First-principles data

compound  space group  method  remark  mixing energy relative to MgZnSnO$_4$ and MgZnGeO$_4$ in the Imma structure [meV atom⁻¹]
Mg2Zn2SnGeO8  C2/m  DFT (LDA)  doubtful: it includes the strain energy of another functional's geometry  9.707